Computed values

- amorphous InGaZnO4 (cooled at 3 K/ps), Zn atom (bonded to 4 O; 3.66 Å from the defect) at an O vacancy holding one H (charge +1; as H on metal; the missing O was bonded to 1 Ga and 3 Zn; nearest metals Ga at 1.8 Å, Zn at 1.9 Å, Zn at 2.9 Å, Zn at 3.1 Å and Ga at 3.3 Å): LAK on r2SCAN geometries (remark: such values missed their lab check; a learned potential made the glass; includes a lasting rearrangement of the glass) C_Q(⁶⁷Zn) 11.0 MHz